Task: estimate the HSE06 ΔSCF on r2SCAN+rVV10 geometries result for a Cl atom (bonded to Hf of the surface; accepting an H bond from N, accepting an H bond from O) of reacted HCl (split into Cl (on Hf) and H (on O)) on aminated monoclinic HfO2(001) (bridging NH2: 3.8 nm⁻², bridging OH: 3.8 nm⁻²) (surface coverage 0.95 nm⁻²) (remark: its lab check passed, but had no case like this; the surface is metastable, as it has a lower form; other products may be lower).
Answer: Cl 2p3/2 core-level binding energy (CLBE, from the surface's pre-adsorption vacuum level, aligned to one measured peak) 202.26 eV